Simulation summary

Within LAK on r²SCAN geometries, an O atom (bonded to 1 Ga and 2 Zn; 3.25 Å from the defect) at an O vacancy holding one H (charge -1; as H on metal; the missing O was bonded to 2 In and 2 Zn; nearest metals Zn at 1.9 Å, In at 2.0 Å, In at 2.5 Å, Zn at 2.8 Å and In at 3.5 Å) in amorphous InGaZnO<sub>4</sub> quenched at 270 K/ps (remark: such values missed their lab check; a learned potential made the glass; metals trap two of the electrons, and in HSE06 such forms are almost never as stable as charge +1; includes a lasting rearrangement of the glass) is found to have a quadrupole coupling C_Q of ¹⁷O of 4.06 MHz.